DFT results

pyrochlore Ca₂O₇Ta₂, Ga substitutional on Ca (Ga_Ca), on 1 of 8 sublattice sites | DFT-LDA (remark: doubtful: it includes the strain energy of another functional's geometry) | substitution energy E_sub: 4.99 eV
monoclinic Al₂As₃In (010) surface (#9), film thickness 12.3 Å | HSE03 | theoretical smallest valence-to-conduction band gap at the same k-point: 2.006 eV
monoclinic AlO₄W (#12), Re substitutional on Al (Re_Al), on 1 of 8 sublattice sites | MS-B86bl (remark: doubtful: the moment doesn't fit the electron count, so bands are partly filled on this k-mesh) | net spin magnetization integrated over the cell: 2.238 μ_B | maximum local spin moment: 2.154 μ_B
tetragonal Ag₃Al₄CuLa₂ (#115) | DFT (PBEsol) | D(E) averaged from about 0.4 eV below to about 0.4 eV above E_F: 0.651 states/eV per atom
full-Heusler HfNi2Sn (Fm-3m), (110) surface, 11.0 Å film | DFT (PBEsol) | D(E) averaged from about 0.2 eV below to about 0.2 eV above E_F: 0.727 states/eV per atom
ScRhGaAl4 (P4/mmm), Cd substituting for Al, 1 in 16 | DFT (PBEsol) | D(E) averaged from about 0.4 eV below to about 0.4 eV above E_F: 0.296 states/eV per atom
WMoGe2 (P-6m2), (11-20) surface, 6.3 Å film | r2SCAN meta-GGA | work function φ: 4.45 eV
orthorhombic Mn₃RhTi₄ (#47) | r2SCAN+rVV10 (remark: doubtful) | D(E) averaged from about 0.4 eV below to about 0.4 eV above E_F: 0.668 states/eV per atom | spin polarization P close to the Fermi level: -64.74 % | maximum local spin moment: 1.465 μ_B
monoclinic Bi₅S₂SbTe₇ (#8) | vdW-DF2 (remark: doubtful: it includes the strain energy of another functional's geometry) | formation energy per atom: -0.14 eV per atom
trigonal CsTeTl (#156), Hg substitutional on Tl (Hg_Tl), on 1 of 9 sublattice sites | r2SCAN meta-GGA | net spin magnetization integrated over the cell: 1 μ_B | maximum local spin moment: 0.176 μ_B
orthorhombic PdTa₄ (010) surface (#69), film thickness 9.0 Å | HSE06 hybrid DFT (remark: doubtful: it includes the strain energy of another functional's geometry) | surface energy σ: 2.43 J/m²
tetragonal AlV₃ (110) surface (#123), film thickness 10.8 Å | r2SCAN meta-GGA | work function φ: 4.75 eV
orthorhombic Al₅CuPtSr (#44), neutral Al antisite on the Pt site (Al_Pt), 32-atom host supercell, chemical potentials taken from the elemental phases | HSE06 hybrid DFT (remark: doubtful: it includes the strain energy of another functional's geometry) | ΔE_f: 3.20 eV
Pt5Se9Te (Cm) | HSE06+D3(BJ) (remark: doubtful: it includes the strain energy of another functional's geometry) | formation energy per atom: -0.44 eV per atom
tetragonal BaBi₂Mg₂ (#139), neutral vacant Ba site (Va_Ba), 45 atoms/cell | r2SCAN meta-GGA | theoretical largest E_g near the Fermi energy: 0.588 eV | theoretical electronic gap between occupied and empty levels: 0.000 eV
monoclinic O₄RhSb (010) surface (#14), film thickness 4.6 Å | MS-PBEl | electron affinity χ: 5.92 eV
monoclinic Ba₄FeGaSe₂ (#6) | SevenNet-l3i5 (machine-learned potential) (remark: doubtful: it relaxed to a cell whose proportions differ from the given one's by over 8%) | atomic volume: 41.0 Å³/atom
monoclinic Co₃NiTi₈ (#12) | HSE06 hybrid DFT (remark: doubtful) | mixing energy relative to Ti₂Co and Ti₂Ni in the I4/mmm structure: -1.985 meV/atom
Co2Ni3Si10 (I4/mmm), Ge substituting for Si (site 1 of 3), 10% Ge | MS1 | D(E) averaged from about 0.4 eV below to about 0.4 eV above E_F: 0.172 states/eV per atom
tetragonal H₄IP (#129), Mo substitutional on P (Mo_P), on 1 of 8 sublattice sites | PBEsol+SOC | theoretical largest E_g near the Fermi energy: 1.048 eV | theoretical electronic gap between occupied and empty levels: 1.048 eV
cubic CuF₃ (#204), neutral F interstitial (Fᵢ), 32 atoms/cell | r2SCAN meta-GGA | maximum displacement of a host atom from its unrelaxed position: 2.229 Å
cubic Al₄NiPb₄Pd₃ (#215) | DFT (PBEsol) | atomic volume: 20.2 Å³/atom
SC16 AsGa, Ge substitutional on As (Ge_As), on 1 of 16 sublattice sites | SevenNet-l3i5 (machine-learned potential) | substitution energy E_sub: 0.70 eV
tetragonal CoNiP₂Sr (#119) | DFT (PBEsol) | theoretical band-gap energy: 0.00 eV